DFT results

electron-impact dissociative attachment of SO2I2 gas forming SOI2 and O⁻ | r²SCAN-D4//ωB97X-D3(BJ) (remark: not checked against measurements) | thermodynamic threshold energy at 0 K: 2.58 eV